formula; symmetry; case; functional; remark; result
α-cristobalite SiO2(101) slab with single (Q3) silanols at a coverage of 4.9 nm⁻²; -; "surface O atom (bonded to Si, and to Sb of the adsorbate; 0.3 Å below the adsorbate-free surface's top heavy atom) beside the adsorbed product of the step O-Sb(OEt)2* + H2O → O-Sb(OH)(OEt)* + EtOH (earlier: Sb(OEt)3 binds at O-H and loses OEt as EtOH), coverage 0.61 × 10¹⁴ cm⁻²"; r²SCAN ΔSCF on r²SCAN+rVV10 geometries; "its lab check passed, but had no case like this; the product may have lower forms; less sure, as electrons probably drifted into a level that the hole pulls down"; "O 1s binding energy (referenced to the vacuum level of the adsorbate-free surface, calibrated to one measured line) 537.29 eV; O 1s core-level shift with respect to the substrate line -0.68 eV; final-state term of ΔEB(O 1s) relative to the substrate peak -0.57 eV"
the reactant complex of the gas-phase protolysis Ru(NH2)Cl3 + NH3 → Ru(NH2)2Cl2 + HCl; -; singlet; r²SCAN-D4//ωB97X-D3(BJ); not checked against measurements; enthalpy change from the free reactants at 298 K -130.6 kJ mol⁻¹
Sb in place of one Ru atom in the top plane of the Al/Ru-terminated RuAl(110) surface; -; -; r²SCAN+rVV10 on rescaled rev-vdW-DF2 geometries; "the same calculation in rev-vdW-DF2 missed its lab check on pure metals; the slab may have a lower magnetic state"; "ΔE_sub (Sb from SbH3(g) − 3/2 H2(g), Ru to Ru(s)) -2.37 eV; energy of segregation from the corresponding site 4.2 Å deep to this site (negative if favorable) -2.65 eV"
shorted metal-ferroelectric-metal structure of Pca2_1 Hf0.5Zr0.5O2(001) with Ti-terminated TiN(111) as top and bottom electrodes; -; 8 cation planes thick, ordered alloy, rock-salt TiN strained to fit the film, abrupt single-domain model, polarization counted from cubic fluorite, with Sc in place of all the outermost cations and 1/2 O removed for each outermost cation at its top interface, at the top electrode; PBEsol with a finer k-mesh on r²SCAN+rVV10 geometries; "the same calculation in r2SCAN+rVV10 missed its lab check; a band edge may be pinned at the Fermi level; electrons in the film probably pin an interface's barrier; includes any change in the interface's bonding"; electron barrier change ΔΦn upon polarization switching (away from the electrode minus toward it) 1.45 eV
hexagonal Ta2AlC; P63/mmc, #194; vacancy-mediated migration of Zr, starting from Zr_Al + V_Al, lowest-energy pair with Zr moved to the Ta site; PBEsol on r²SCAN geometries; "not checked against measurements; activation energies built on it missed their lab check"; "in-plane migration barrier, (001) plane 1.18 eV; peak energy of the highest impurity–vacancy exchange step, measured from the most strongly bound impurity–vacancy pair 1.18 eV"
α-Al2O3; -; C-on-O substitution paired with a Mg-on-Al substitution, net charge -1, spin quantum number 1, approx. C1 local symmetry; HSE; -; "integrated spin density summed over all Al sites 0.14 electrons; integrated spin density summed over all C sites 1.48 electrons; integrated spin density summed over all Mg sites 0.06 electrons; integrated spin density summed over all O sites 0.33 electrons"
orthorhombic HfO2; Pca21, #29; La-on-Hf substitution paired with a Ta-on-Hf substitution, charge +1, spin 1/2, about C1 symmetry, nucleus: Hf with 7 O at 2.03 to 2.28 Å, 4.0 Å from the atom with the most spin; HSE; "a lower, rearranged state exists; the electron may be partly the host's own"; "N↑ − N↓ in the atom's Voronoi cell 0.007 electrons; p-orbital spin population in the atom's PAW sphere 0.002 electrons; atomic d spin population ρd (PAW sphere) 0.003 electrons"
CaO(100) at zero adsorbate coverage; -; reaction CaCl2(py)2* + 2 H* (on O) → Ca vacancy holding 2 H + CaCl2(py)2(g) (py = pyridine) at a top Ca atom (originally bonded to 5 O), in-plane supercell area: 1.37 nm2; rev-vdW-DF2//r²SCAN+rVV10; "not checked against measurements; a state may be metastable; crowded by its periodic images"; ΔE_des of the etch product 2.77 eV
a-InGaZnO (In:Ga:Zn = 3:2:1); -; "In atom (neighbours O at 2.10, 2.10, 2.15, 2.17 and 2.43 Å; H at 1.87 Å; nearest metal In at 3.12 Å; 1.87 Å from the defect) at an O vacancy holding one H (charge -1; as H on metal; the missing O was bonded to 3 In; nearest metals In at 1.9 Å, In at 2.0 Å, In at 2.4 Å, In at 3.0 Å and Ga at 3.5 Å)"; LAK ΔSCF on r²SCAN geometries; "not checked against measurements; a learned potential made the glass; metals trap two of the electrons, and in HSE06 such forms are almost never as stable as charge +1; without the cell's charged background, about 0.2 eV higher per unit of positive charge"; In 3d binding energy relative to the average for indium in the defect-free film -0.41 eV
O vacancy near the interface of SiO2 on Si3N4 (model 2); -; 3.2 Å deep in the a-SiO2 layer measured from interface 1, bonded to 2 Si; r²SCAN; "one site in one model; a metastable level in HSE06; the same calculation in HSE06 missed its lab check"; defect level (+2/+1) above EV of a-Si3N4 0.10 eV
monoclinic YAl3N4; Cm, #8; Mn in an interstitial position, chemically ordered alloy; r²SCAN; this charge state isn't settled; r_min(Mn–N), charge state q = -2 1.96 Å
zinc-blende ZnS; F-43m; Au on Zn's site, net spin 2 μB at charge +1 and 1 μB at charge 0; HISS + one-dimensional multiphonon theory with HSE06 coupling; "from an extrapolated curve; such values missed their lab check badly, and real capture can be far faster"; direct non-radiative multiphonon capture cross-section for holes at 300 K, defect initially in charge state 0 2.6e-14 cm²
baddeleyite (ZrO2); -; Ge-on-Zr substitution paired with a Ge-on-Zr substitution, in the q = -2 charge state; r²SCAN; such values missed their lab check, which had only other elements; "Zr 3d initial-state CLS (binding-energy scale, perfect-crystal reference) of one atom at a distance of 2.8 Å from the defect centre -0.25 eV; Zr 3d initial-state CLS (binding-energy scale, perfect-crystal reference) of one atom at a distance of 3.1 Å from the defect centre -0.44 eV; Zr 3d initial-state CLS (binding-energy scale, perfect-crystal reference) of one atom at a distance of 4.0 Å from the defect centre -0.50 eV; Zr 3d initial-state CLS (binding-energy scale, perfect-crystal reference) of one atom at a distance of 4.4 Å from the defect centre -0.48 eV"
Pt_Si–H complex near the Si(001)/Si4O5N2 interface; -; d_int = 3.4 Å (in Si, from interface #1); HSE; "one site in one model; not checked against measurements"; energy of passivation with H2 molecules as the source or sink of atoms (EF midway between the Si VBM and CBM, negative if exothermic) -0.01 eV
vanadium incorporated in place of tin in a single 1T-SnS2 layer in vacuum; -; -; dielectric-dependent range-separated hybrid r²SCAN; "a charge is only barely stable; such values missed their lab check"; "trap level Et − Ev (2-/1-) 3.54 eV; trap depth Ec − Et (2-/1-) 0.04 eV; ε(-1/-2) vs. vacuum -4.48 eV"
4H-SiC; P63mc, #186; Ta-on-C substitution, 4H phase, k site of the C sublattice, net charge +3, off-center relaxation of Ta to a vacancy–interstitial-type geometry, N_def = 1 x 10^20 cm^-3, no phonon scattering by free electrons or holes; r²SCAN + T-matrix and Boltzmann transport; this method missed its lab check on dopants that give free carriers; "average phonon-defect scattering rate at 2 THz due to the mass difference only 4.1 ns⁻¹; average phonon-defect scattering rate at 3 THz due to the mass difference only 49 ns⁻¹; average phonon-defect scattering rate at 4 THz due to the mass difference only 670 ns⁻¹; average phonon-defect scattering rate at 6 THz due to the mass difference only 150 ns⁻¹; average phonon-defect scattering rate at 8 THz due to the mass difference only 64 ns⁻¹; average phonon-defect scattering rate at 12 THz due to the mass difference only 80 ns⁻¹"
amorphous In-Ga-O with In:Ga = 2:1; -; "Ga atom (bonded to 5 O; 3.45 Å from the defect) at an O vacancy (charge +2; the missing O was bonded to 2 In and 1 Ga; nearest metals In at 2.0 Å, In at 2.1 Å, Ga at 2.4 Å, In at 2.9 Å and Ga at 3.4 Å)"; r²SCAN; "such values missed their lab check; a learned potential made the glass; includes a lasting rearrangement of the glass"; "⁷¹Ga C_Q -9.6 MHz; EFG tensor asymmetry 0.63"
interstitial O near the interface of SiO2 on Si0.75Ge0.25(001) strained to Si; -; 0.1 Å into the Si0.75Ge0.25 from interface 1, bonded to 2 Si at charge 0, bonded to 2 Si at charge -2; TASK; "one site in one model; one charge is only metastable; its rebonding leaves an atom further out short of a bond; the same calculation in HSE06 missed its lab check"; "(0/-1) charge transition level above the VBM of Si0.75Ge0.25 3.48 eV; (0/-2) charge transition level above the VBM of Si0.75Ge0.25 2.07 eV"
layered hexagonal (held flat) AlN with Ca on 8.33% of the cation sites and Zr on 8.33% of the cation sites; -; clamped to the wurtzite phase's (0001) plane at +2% biaxial strain, one quasi-random Al40Ca4Zr4N48 cell; r²SCAN+rVV10; -; "effective coordination number around Al 3.8; mean bond distance of Al to its bonded neighbours 1.887 Å; effective coordination number around Ca 4.7; mean bond distance of Ca to its bonded neighbours 2.192 Å; effective coordination number around Zr 4.5; mean bond distance of Zr to its bonded neighbours 2.071 Å"
a-InGaZnO (In:Ga:Zn = 3:1:1); -; "O atom (neighbours Ga at 1.82 Å (which has 4 O), Ga at 2.04 Å (6 O), In at 2.17 Å (4 O); 4.14 Å from the defect) at an O vacancy holding one H (charge 0; as H on metal; the missing O was bonded to 2 In and 2 Zn; nearest metals Zn at 1.9 Å, In at 2.3 Å, In at 2.3 Å, Zn at 2.5 Å and Zn at 3.1 Å)"; r²SCAN; "not checked against measurements; a learned potential made the glass; it may ionize in a larger cell; this form is never the stable one in HSE06"; "oxygen-17 isotropic hyperfine coupling (HFC) -86.0 MHz; principal value of A(¹⁷O) with the smallest magnitude -75.0 MHz; ¹⁷O HFC tensor principal value of intermediate magnitude -75.0 MHz; largest-magnitude ¹⁷O A-tensor principal component -107 MHz"
bilayer GaS (parallel, AbbA BccB → AbbA CaaC sliding); -; biaxial strain of -2%, stacking sequence read from the bottom up, capital letters denote anions; optB86b-vdW; the same calculation in r2SCAN+rVV10 missed its lab check; width of a shear stacking boundary according to the Frenkel-Kontorova model 4.56 nm
RuO4 adsorbed on a free monolayer of WS2; -; coverage 0.72 per nm², intact; r²SCAN+rVV10; not checked against measurements; adsorbate binding energy Eb (more negative = stronger binding) -0.40 eV
reaction Ir(C2H4)2(acac)* → Ir(C2H4)(acac)* + C2H4* on Ir(111) precovered with 5.6 CO per nm²; -; 1.61 nm² cell, acac: acetylacetonate; harmonic transition-state theory on optB88-vdW//rev-vdW-DF2; "the same calculation in rev-vdW-DF2 missed its lab check on clean surfaces' barriers; may be too fast, as any rise to the separated fragments isn't counted"; "log10 kf(200 °C) in s⁻¹ 6.3; log10 kf(300 °C) in s⁻¹ 7.5; log10 kf(400 °C) in s⁻¹ 8.4; log10 of the reactive sticking coefficient at 300 °C, neglecting site blocking by the layer 0.0"
the aqueous reaction CH3C(O)OOH + Ge(GeH3)2(OGeH3)2 → CH3COOH + Ge(GeH3)(OGeH3)3; -; undissociated molecules at 1 mol/L in pure water, no explicit solvent; ωB97M-V/SMD//B3LYP-D4; checked against only a few measurements; "Gibbs free energy of reaction at 25 °C -382.6 kJ mol⁻¹; Eel(products) − Eel(reactants) -392.4 kJ mol⁻¹"
zinc-blende GaSb; F-43m; Co on Ga's site, in its lowest form at each charge; HSE; not checked against measurements; principal value of the isotropic elastic dipole tensor, P, for q = -1 and EF = E_VBM (positive = expansive) -1.3 eV
tetragonal Al2SbAs; P-4m2, #115; O in an interstitial position, chemically ordered alloy; HSE; "a lower state may be missing; spin-orbit coupling matters here, and is left out; this method missed its lab check"; "trap level Et − Ev (2-/1-) 0.80 eV; trap depth Ec − Et (2-/1-) 0.55 eV"
gaseous Sn(NH2); -; name: amidotin; G0W0@ωB97X-D3(BJ)//ωB97X-D3(BJ); not checked against measurements; "binding energy of occupied level 7, counted from the highest, with levels of like energy grouped 16.2 eV; binding energy of occupied level 8, counted from the highest, with levels of like energy grouped 25.9 eV"
the reaction AlCl2* + NiCl2* → AlCl3* + NiCl* on Al-terminated Ni2Al3(10-11); -; -; RPBE//rev-vdW-DF2; "the path may rise further; only an estimate, as no saddle converged"; E_act vs. separately adsorbed reactants 0.93 eV
β-Si3N4; -; Hf-on-Si substitution paired with a N-site vacancy, N site in a shell of 3 Si, mean radius 1.73 Å, charge states +3 and +2 with net moments of 0 μB and 1 μB respectively, the +2 state being metastable; HISS; "one charge is never the lowest (negative U); such values missed their lab check"; "vertical emission energy for radiative electron capture at charge state +3 4.12 eV; vertical excitation energy from the VBM to the defect level, initial charge state +3 2.50 eV"
free-standing Hf0.5Zr0.5O2 slab (parent phase: tetragonal P42/nmc, orientation: (100), cation layers: 8); -; orientation referred to a 3.6 Å × 3.6 Å × 5.2 Å cell, cation planes alternately Hf and Zr, 1 surface O per 37 Å² on each face replaced with 2 Cl apiece; one-shot HSE06 on r²SCAN+rVV10 orbitals and geometries; "not checked against measurements; the k-mesh can miss a band edge"; E_vac − E_CBM(bulk) averaged over both faces 3.69 eV
a-InGaZnO (In:Ga:Zn = 5:1:6); -; "metal with a share of the trapped electrons at an O vacancy holding one H (charge -1; with two electrons trapped on metals)"; LAK ΔSCF on r²SCAN geometries; "not checked against measurements; a learned potential made the glass; most sites may ionize in a larger cell; most sites are probably less stable than at charge +1"; "dispersion (1 s.d.) of gallium 2p core-level shifts among the 5 such sites occupied by gallium 0.27 eV; dispersion (1 s.d.) of zinc 2p core-level shifts among the 11 such sites occupied by zinc 0.23 eV"
otherwise H-saturated Ge(110); -; reaction Si(SiH3)4(g) → Si(SiH3)3* + SiH3* (dissociative adsorption) at two bonded surface atoms (bare Ge and bare Ge), 1.36 nm² simulation cell; HSE06-D3(BJ)//r²SCAN+rVV10; not checked against measurements; "pre-reaction adsorption energy, negative when bound -0.86 eV; E(product) − E(separated reactants) -2.21 eV"